Relaxed structures from a DFT study of RhF6 adsorbed on Al/Rh-terminated RhAl(110) precovered with 4.0 C2H5 per nm²

They can include metastable forms and reference structures, such as a clean host or a free molecule. Learned potentials proposed many of the starting structures, and made any amorphous part.

A slab (Al32C8F6H20Rh33), relaxed in rev-vdW-DF2 with the first 32 atoms held:
99
Lattice="10.3569 0 0 -3.4523 9.7646 0 0 0 25" pbc="T T F"
Rh 0.863 1.221 6
Al 3.452 1.221 6
Rh 6.042 1.221 6
Al 8.631 1.221 6
Al 0 3.662 6
Rh 2.589 3.662 6
Al 5.178 3.662 6
Rh 7.768 3.662 6
Rh -0.863 6.103 6
Al 1.726 6.103 6
Rh 4.315 6.103 6
Al 6.905 6.103 6
Al -1.726 8.544 6
Rh 0.863 8.544 6
Al 3.452 8.544 6
Rh 6.042 8.544 6
Al 0 0 8.114
Rh 2.589 0 8.114
Al 5.178 0 8.114
Rh 7.768 0 8.114
Rh -0.863 2.441 8.114
Al 1.726 2.441 8.114
Rh 4.315 2.441 8.114
Al 6.905 2.441 8.114
Al -1.726 4.882 8.114
Rh 0.863 4.882 8.114
Al 3.452 4.882 8.114
Rh 6.042 4.882 8.114
Rh -2.589 7.324 8.114
Al 0 7.324 8.114
Rh 2.589 7.324 8.114
Al 5.179 7.324 8.114
Rh 0.856 1.237 10.183
Al 3.451 1.213 10.226
Rh 6.02 1.238 10.204
Al 8.634 1.234 10.243
Al -0.009 3.662 10.248
Rh 2.601 3.671 10.211
Rh 7.771 3.654 10.183
Rh -0.883 6.107 10.172
Al 1.728 6.085 10.204
Rh 4.348 6.085 10.22
Al -1.728 8.544 10.232
Rh 0.862 8.548 10.2
Rh 6.051 8.519 10.205
Al 3.462 8.556 10.22
Al 5.173 3.651 10.268
Al 6.902 6.108 10.275
Rh 2.575 7.322 12.138
Rh 2.565 0 12.209
Rh 7.78 0.04 12.189
Rh 0.795 4.922 12.186
Al -0.004 0.029 12.349
Rh 4.255 2.346 12.295
Rh 6.042 4.829 12.345
Rh -2.585 7.385 12.309
Al 6.903 2.449 12.427
Rh -0.861 2.456 12.369
Al 1.717 2.465 12.38
Al 8.601 4.868 12.366
Al -0.068 7.316 12.404
Al 3.495 4.883 12.482
Al 1.738 9.753 12.53
Al 5.198 7.315 12.604
F 2.792 5.273 14.075
C 3.1 2.394 14.239
F 1.885 9.079 14.157
H 2.091 2.879 14.343
C -1.583 7.045 14.284
F 4.938 7.674 14.329
H 2.638 0.241 14.445
C -0.499 2.136 14.531
C 6.098 4.62 14.539
H -1.584 5.964 14.523
H -0.497 7.29 14.456
H 0.361 1.468 14.707
H 3.708 3.158 14.744
H 6.831 5.383 14.826
H 8.984 1.562 14.873
H 7.38 2.862 14.907
H 5.119 4.988 14.87
C 3.068 1.091 15.032
H 0.514 4.042 15.048
H 5.646 2.532 15.073
Rh 2.97 7.326 15.053
C 6.418 3.299 15.224
H -2.387 8.861 15.225
H 4.069 0.768 15.343
H -1.227 4.036 15.341
C -0.327 3.404 15.365
C -2.352 7.776 15.388
H 6.967 7.426 15.46
F 1.21 6.943 15.671
H 2.439 1.187 15.935
F 3.324 8.809 16.149
F 3.827 6.102 16.195
H 6.504 3.458 16.316
H -0.156 3.14 16.425
H -1.859 7.598 16.36

A slab (Al32C8F6H20Rh33, net moment 1.1 μB), relaxed in rev-vdW-DF2 with the first 32 atoms held:
99
Lattice="10.3569 0 0 -3.4523 9.7646 0 0 0 25" pbc="T T F"
Rh 0.863 1.221 6
Al 3.452 1.221 6
Rh 6.042 1.221 6
Al 8.631 1.221 6
Al 0 3.662 6
Rh 2.589 3.662 6
Al 5.178 3.662 6
Rh 7.768 3.662 6
Rh -0.863 6.103 6
Al 1.726 6.103 6
Rh 4.315 6.103 6
Al 6.905 6.103 6
Al -1.726 8.544 6
Rh 0.863 8.544 6
Al 3.452 8.544 6
Rh 6.042 8.544 6
Al 0 0 8.114
Rh 2.589 0 8.114
Al 5.178 0 8.114
Rh 7.768 0 8.114
Rh -0.863 2.441 8.114
Al 1.726 2.441 8.114
Rh 4.315 2.441 8.114
Al 6.905 2.441 8.114
Al -1.726 4.882 8.114
Rh 0.863 4.882 8.114
Al 3.452 4.882 8.114
Rh 6.042 4.882 8.114
Rh -2.589 7.324 8.114
Al 0 7.324 8.114
Rh 2.589 7.324 8.114
Al 5.179 7.324 8.114
Rh 0.843 1.225 10.192
Rh 6.017 1.246 10.203
Rh 7.766 3.648 10.171
Al -0.004 3.651 10.222
Rh 2.614 3.662 10.201
Rh -0.868 6.1 10.179
Al 1.726 6.096 10.213
Rh 4.35 6.074 10.199
Al 6.901 6.095 10.247
Al -1.723 8.547 10.202
Rh 0.867 8.548 10.203
Rh 6.046 8.545 10.245
Al 3.473 8.575 10.202
Al 3.456 1.209 10.262
Al 8.637 1.223 10.257
Al 5.164 3.644 10.263
Rh 2.659 7.344 12.113
Rh 7.755 0.048 12.207
Rh 0.852 4.841 12.152
Rh -2.492 7.283 12.184
Rh -0.857 9.682 12.203
Rh -0.824 2.478 12.346
Rh 6.039 4.82 12.324
Al 1.762 2.411 12.363
Rh 4.282 2.377 12.353
Al 6.925 2.444 12.408
Al 8.604 4.851 12.367
Al -0.005 0.054 12.545
Al 3.467 4.9 12.543
Al 5.228 7.29 12.494
Al 0.067 7.256 12.601
Al 1.715 9.76 12.564
F 2.768 5.396 14.123
H -2.348 7.861 14.1
C -2.361 8.997 14.125
F 5.303 7.698 14.178
F 1.747 9.071 14.189
H -1.252 9.212 14.186
F 0.11 6.877 14.278
C 3.372 2.547 14.39
C -0.664 2.637 14.528
H 2.257 2.609 14.487
C 6.041 4.676 14.52
H 3.687 3.552 14.691
H 0.266 2.129 14.813
H 5.937 3.615 14.779
H -0.505 3.694 14.787
H 5.11 5.177 14.814
Rh 3.046 7.483 14.949
H 8.192 4.942 14.986
H 8.35 0.978 15.082
H 7.584 2.572 15.115
H 7.187 6.402 15.17
H 3.496 0.537 15.302
C 8.528 2.039 15.303
C 7.192 5.311 15.273
C 3.866 1.559 15.439
H 4.963 1.498 15.468
C -2.889 9.312 15.546
H 6.389 9.146 15.636
H 0.788 0.585 15.829
F 3.523 9.039 15.929
F 3.973 6.332 16.138
H -2.38 8.662 16.276
H 3.531 1.909 16.433
H 8.716 2.113 16.392
H 7.078 5.089 16.351

A slab (Al32C8F6H20Rh33), relaxed in rev-vdW-DF2 with the first 32 atoms held:
99
Lattice="10.3569 0 0 -3.4523 9.7646 0 0 0 25" pbc="T T F"
Rh 0.863 1.221 6
Al 3.452 1.221 6
Rh 6.042 1.221 6
Al 8.631 1.221 6
Al 0 3.662 6
Rh 2.589 3.662 6
Al 5.178 3.662 6
Rh 7.768 3.662 6
Rh -0.863 6.103 6
Al 1.726 6.103 6
Rh 4.315 6.103 6
Al 6.905 6.103 6
Al -1.726 8.544 6
Rh 0.863 8.544 6
Al 3.452 8.544 6
Rh 6.042 8.544 6
Al 0 0 8.114
Rh 2.589 0 8.114
Al 5.178 0 8.114
Rh 7.768 0 8.114
Rh -0.863 2.441 8.114
Al 1.726 2.441 8.114
Rh 4.315 2.441 8.114
Al 6.905 2.441 8.114
Al -1.726 4.882 8.114
Rh 0.863 4.882 8.114
Al 3.452 4.882 8.114
Rh 6.042 4.882 8.114
Rh -2.589 7.324 8.114
Al 0 7.324 8.114
Rh 2.589 7.324 8.114
Al 5.179 7.324 8.114
Rh 0.875 1.214 10.177
Al 3.458 1.217 10.23
Rh 6.016 1.247 10.209
Al 8.621 1.235 10.209
Rh 2.591 3.674 10.164
Rh 7.744 3.666 10.23
Rh -0.865 6.097 10.178
Al 1.72 6.089 10.238
Rh 4.351 6.091 10.204
Al 3.449 8.527 10.215
Rh 6.056 8.518 10.193
Rh 0.859 8.56 10.216
Al -0.002 3.669 10.252
Al 5.182 3.672 10.275
Al 6.907 6.105 10.293
Al -1.723 8.533 10.251
Rh 4.313 9.762 12.127
Rh 2.594 0.011 12.25
Rh -0.802 2.396 12.208
Rh 2.575 7.263 12.179
Rh 4.245 2.395 12.308
Al 1.726 2.491 12.322
Al 6.913 9.734 12.345
Al -1.73 4.914 12.373
Rh 0.835 4.852 12.375
Al 3.446 4.857 12.391
Rh 6.023 4.882 12.411
Al 0.005 7.281 12.383
Rh -2.514 7.363 12.366
Al 6.842 2.453 12.513
Al 5.225 7.295 12.542
Al 1.748 9.743 12.557
F 7.534 2.043 14.094
F 4.875 8.074 14.092
H 2.79 0.231 14.253
F 1.895 9.368 14.297
C 3.876 2.176 14.456
C -2.564 7.79 14.536
C 0.919 4.567 14.554
C 6.063 4.718 14.619
H -2.822 8.839 14.748
H -0.292 2.729 14.8
H 6.095 3.642 14.809
H 1.881 4.112 14.83
C 2.824 1.174 14.887
H 1.801 1.585 14.927
H 4.858 1.895 14.852
H 3.634 3.169 14.852
H 7.039 5.133 14.906
H 0.955 5.593 14.945
H 6.925 7.208 14.861
Rh 7.31 0.034 15.046
H -1.206 4.222 15.041
H -0.413 7.921 15.047
H 3.942 5.122 15.09
C -0.213 3.763 15.183
H -1.13 6.307 15.253
C -1.334 7.383 15.331
C 4.962 5.362 15.443
H 5.018 6.453 15.505
F 9.085 0.413 15.623
H 3.053 0.754 15.886
F 6.427 1.256 16.177
F 3.521 8.319 16.154
H -0.065 3.675 16.277
H -1.501 7.602 16.403
H 5.027 4.976 16.478

A slab (Al32C8F6H20Rh33), relaxed in rev-vdW-DF2 with the first 32 atoms held:
99
Lattice="10.3569 0 0 -3.4523 9.7646 0 0 0 25" pbc="T T F"
Rh 0.863 1.221 6
Al 3.452 1.221 6
Rh 6.042 1.221 6
Al 8.631 1.221 6
Al 0 3.662 6
Rh 2.589 3.662 6
Al 5.178 3.662 6
Rh 7.768 3.662 6
Rh -0.863 6.103 6
Al 1.726 6.103 6
Rh 4.315 6.103 6
Al 6.905 6.103 6
Al -1.726 8.544 6
Rh 0.863 8.544 6
Al 3.452 8.544 6
Rh 6.042 8.544 6
Al 0 0 8.114
Rh 2.589 0 8.114
Al 5.178 0 8.114
Rh 7.768 0 8.114
Rh -0.863 2.441 8.114
Al 1.726 2.441 8.114
Rh 4.315 2.441 8.114
Al 6.905 2.441 8.114
Al -1.726 4.882 8.114
Rh 0.863 4.882 8.114
Al 3.452 4.882 8.114
Rh 6.042 4.882 8.114
Rh -2.589 7.324 8.114
Al 0 7.324 8.114
Rh 2.589 7.324 8.114
Al 5.179 7.324 8.114
Rh 0.87 1.219 10.176
Al 3.457 1.223 10.235
Rh 6.016 1.245 10.222
Al 8.623 1.232 10.211
Al 0 3.668 10.241
Rh 2.591 3.67 10.163
Rh 7.739 3.664 10.217
Rh -0.851 6.089 10.174
Al 1.722 6.091 10.233
Rh 4.348 6.09 10.206
Al -1.724 8.539 10.245
Al 3.449 8.529 10.216
Rh 6.064 8.512 10.197
Rh 0.852 8.56 10.224
Al 5.185 3.672 10.268
Al 6.913 6.107 10.292
Rh 4.323 9.749 12.135
Rh 2.574 0.04 12.244
Rh -0.814 2.426 12.199
Rh 2.566 7.276 12.175
Rh 4.253 2.426 12.317
Al 1.711 2.508 12.34
Rh -2.542 7.397 12.33
Al 10.349 -0.001 12.368
Al -1.727 4.894 12.35
Rh 0.847 4.888 12.354
Al 3.45 4.859 12.36
Rh 6.063 4.896 12.403
Al -0.042 7.293 12.401
Al 6.833 2.473 12.542
Al 1.734 9.752 12.537
Al 5.2 7.321 12.556
F 7.547 1.904 14.064
F 4.847 7.911 14.182
H 2.907 0.333 14.287
F 1.859 9.337 14.273
C -1.633 7.211 14.365
C 3.907 2.313 14.477
C 0.975 4.736 14.545
H -0.54 7.409 14.506
C 6.014 5.108 14.606
H -1.734 6.152 14.643
H 3.604 3.302 14.85
H 1.235 3.706 14.83
H 6.149 6.18 14.759
C 2.917 1.26 14.936
H 4.907 2.098 14.87
H -0.056 4.876 14.898
H 4.975 4.87 14.873
H 1.878 1.626 15
H 2.969 5.581 14.975
H 1.68 6.777 15.009
Rh 3.827 9.685 15.059
H 8.01 4.334 15.169
C 1.906 5.724 15.234
H -2.286 9.143 15.201
H 6.913 7.848 15.428
C -2.371 8.068 15.39
C 6.959 4.335 15.507
F 9.029 0.302 15.686
H 6.675 3.289 15.651
H 3.193 0.852 15.927
F 6.379 1.156 16.162
F 3.446 8.24 16.196
H 1.84 5.613 16.333
H -1.959 7.872 16.398
H 6.951 4.816 16.504

A slab (Al32C8F6H20Rh33, net moment 0.3 μB), relaxed in rev-vdW-DF2 with the first 32 atoms held:
99
Lattice="10.3569 0 0 -3.4523 9.7646 0 0 0 25" pbc="T T F"
Rh 0.863 1.221 6
Al 3.452 1.221 6
Rh 6.042 1.221 6
Al 8.631 1.221 6
Al 0 3.662 6
Rh 2.589 3.662 6
Al 5.178 3.662 6
Rh 7.768 3.662 6
Rh -0.863 6.103 6
Al 1.726 6.103 6
Rh 4.315 6.103 6
Al 6.905 6.103 6
Al -1.726 8.544 6
Rh 0.863 8.544 6
Al 3.452 8.544 6
Rh 6.042 8.544 6
Al 0 0 8.114
Rh 2.589 0 8.114
Al 5.178 0 8.114
Rh 7.768 0 8.114
Rh -0.863 2.441 8.114
Al 1.726 2.441 8.114
Rh 4.315 2.441 8.114
Al 6.905 2.441 8.114
Al -1.726 4.882 8.114
Rh 0.863 4.882 8.114
Al 3.452 4.882 8.114
Rh 6.042 4.882 8.114
Rh -2.589 7.324 8.114
Al 0 7.324 8.114
Rh 2.589 7.324 8.114
Al 5.179 7.324 8.114
Al 3.446 1.212 10.231
Rh 6.026 1.22 10.196
Al 8.637 1.221 10.209
Rh 2.574 3.67 10.207
Rh 7.745 3.687 10.169
Rh -0.851 6.099 10.169
Rh 4.316 6.101 10.176
Al 6.896 6.097 10.24
Al -1.737 8.543 10.21
Rh 0.901 8.529 10.189
Al 3.452 8.548 10.235
Rh 6.05 8.549 10.213
Rh 0.847 1.225 10.27
Al 0.003 3.663 10.257
Al 5.161 3.663 10.263
Al 1.731 6.102 10.262
Rh 7.755 0.007 12.178
Rh 4.245 2.434 12.249
Rh 9.396 2.495 12.202
Rh 7.776 7.264 12.194
Rh -0.847 9.706 12.152
Al 6.87 2.462 12.31
Rh 0.84 4.898 12.344
Al 0.048 7.311 12.342
Rh 2.641 7.371 12.345
Rh 6.011 4.842 12.381
Al 3.439 4.902 12.369
Al 8.618 4.885 12.38
Al 5.179 7.277 12.366
Al 5.183 0.017 12.599
Al 1.707 2.485 12.558
Al 6.885 9.726 12.734
F 9.522 1 14.122
F -2.455 9.128 14.183
C 4.667 1.065 14.339
H 4.119 2.05 14.285
F 1.69 2.243 14.323
C 5.592 4.755 14.54
C 0.341 5.058 14.491
C 3.007 7.425 14.505
H -1.284 6.544 14.637
H 5.316 3.713 14.734
H 5.214 7.425 14.735
H 3.884 0.452 14.819
H 6.722 1.765 14.838
H -0.232 4.167 14.787
H 4.702 5.351 14.794
H 4.474 9.039 14.76
H 1.355 4.908 14.889
H 2.835 6.403 14.873
H 0.342 7.213 14.926
H 2.172 8.032 14.883
C 4.31 7.988 15.049
C -0.287 6.316 15.065
C 5.851 1.256 15.299
H 7.646 4.541 15.264
H 7.038 6.218 15.31
C 6.752 5.163 15.433
Rh 0.672 0.908 15.603
H 6.224 0.296 15.679
H 5.551 1.855 16.174
H -0.446 6.221 16.155
H 4.343 7.962 16.155
H 6.466 5.028 16.493
F 2.254 0.643 16.607
F 0.123 2.417 16.6
F 6.573 9.427 16.611

A slab (Al32C8H20Rh32), relaxed in rev-vdW-DF2 with the first 32 atoms held:
92
Lattice="10.3569 0 0 -3.4523 9.7646 0 0 0 25" pbc="T T F"
Rh 0.863 1.221 6
Al 3.452 1.221 6
Rh 6.042 1.221 6
Al 8.631 1.221 6
Al 0 3.662 6
Rh 2.589 3.662 6
Al 5.178 3.662 6
Rh 7.768 3.662 6
Rh -0.863 6.103 6
Al 1.726 6.103 6
Rh 4.315 6.103 6
Al 6.905 6.103 6
Al -1.726 8.544 6
Rh 0.863 8.544 6
Al 3.452 8.544 6
Rh 6.042 8.544 6
Al 0 0 8.114
Rh 2.589 0 8.114
Al 5.178 0 8.114
Rh 7.768 0 8.114
Rh -0.863 2.441 8.114
Al 1.726 2.441 8.114
Rh 4.315 2.441 8.114
Al 6.905 2.441 8.114
Al -1.726 4.882 8.114
Rh 0.863 4.882 8.114
Al 3.452 4.882 8.114
Rh 6.042 4.882 8.114
Rh -2.589 7.324 8.114
Al 0 7.324 8.114
Rh 2.589 7.324 8.114
Al 5.179 7.324 8.114
Rh 0.866 1.215 10.184
Rh 6.018 1.242 10.179
Al 8.62 1.217 10.238
Rh 2.593 3.666 10.18
Rh 7.742 3.679 10.195
Rh -0.863 6.1 10.193
Rh 4.341 6.084 10.192
Rh 0.863 8.546 10.184
Al 3.46 8.545 10.239
Rh 6.061 8.528 10.175
Al 3.453 1.222 10.253
Al -0.008 3.662 10.268
Al 5.178 3.663 10.304
Al 1.73 6.1 10.27
Al 6.912 6.109 10.31
Al -1.723 8.538 10.261
Rh 9.475 2.41 12.242
Rh 2.608 7.328 12.246
Rh -0.849 9.762 12.245
Rh 4.32 9.758 12.232
Al 1.71 2.463 12.342
Rh 4.255 2.394 12.378
Al 6.89 2.418 12.407
Al -1.726 4.896 12.387
Rh 0.845 4.861 12.395
Al 3.445 4.867 12.38
Rh 6.043 4.893 12.438
Al 0.03 7.301 12.388
Al 5.195 7.342 12.397
Rh -2.513 7.381 12.385
Al 6.873 9.744 12.404
Al 1.771 9.762 12.397
C 4.168 2.093 14.545
C -2.707 7.971 14.509
H 2.895 0.296 14.6
C 0.982 4.661 14.582
C 6.056 4.93 14.614
H -2.813 9.058 14.687
H 1.957 4.218 14.838
H 6.696 7.536 14.834
H 5.128 1.647 14.851
H -0.181 2.828 14.944
H 6.112 3.876 14.919
H 6.999 5.407 14.905
H 1.017 5.696 14.949
H 2.051 1.797 15.046
H 4.146 3.107 14.96
C 3.017 1.272 15.117
H -1.119 4.307 15.142
H 3.917 5.164 15.089
H 4.807 6.686 15.079
H -0.605 7.918 15.155
C -0.117 3.873 15.292
C 4.897 5.614 15.328
H -1.446 6.369 15.312
C -1.575 7.456 15.397
H 3.18 1.036 16.188
H 0.066 3.852 16.384
H 5.021 5.548 16.426
H -1.787 7.68 16.461
